Compound & System & Method & Remark & Preferred charge state for a Fermi level at the Si valence-band edge [e] & Stable charge q with the Fermi energy at the bottom of the Si conduction band [e] \\
\hline
Si vacancy near the interface of nitrided SiO2 on Si(110) & 2.7 Å into the Si from interface 1, at a site bonded to 4 Si & TASK & one site in one model; shallow levels aren't counted; a nearby site is lower; a lower state of another sort isn't counted; the defect moves or rebonds away from this site; includes a wider rearrangement of the stack; its rebonding leaves an atom further out short of a bond & 1 & 0.00 \\
near-interface V_O–F complex for HfO₂/SiO₂ on Si(001) & 0.1 Å into the amorphous SiO2 from interface 1, the upper (001) face of Si against SiO2 & TASK & one site in one model; shallow levels aren't counted & 1 & -1 \\